DFT results

Crystal & Symmetry & Case & Theory & Remark & Result \\
\hline
tantalum nitride (Ta$_{2}$N) & P$\bar{3}$m1 & free-standing (0001) nanofilm (thickness 2.45 nm), 15 atomic layers, Ta termination top and bottom, bulk-truncated d$_{12}$(Ta–N) = 1.26 Å & PBEsol on rescaled r²SCAN geometries & not checked against measurements & energy per atom relative to the bulk crystal at 0 K 0.216 eV atom⁻¹; excess energy per unit nominal surface area at 0 K 3.20 J m⁻² \\
titanium silicide (TiSi$_{2}$) & Cmcm & free-standing (110) nanofilm (thickness 1.82 nm), 32 atomic planes, both surfaces truncated at the Si plane 0.40 Å above the next Si plane & DFT-r2SCAN & not checked against measurements & energy per atom relative to the bulk crystal at 0 K (excess atoms referenced to diamond-structure Si) 0.181 eV atom⁻¹; 0 K surface excess energy per nominal area with a diamond-cubic silicon reservoir for off-stoichiometric atoms 1.86 J m⁻² \\